When (Mg, Nb) co-doped SrHfO3 perovskite (1 Mg and 2 Nb on Hf sites per 8 f.u.) (most favorable arrangement found, cell and ions relaxed, space group P-1, referred to pseudo-cubic axes a ≤ b ≤ c) is calculated with r²SCAN+rVV10 (remark: this method missed its lab check), the soft-mode fraction of the ionic dielectric constant along a is 0.19.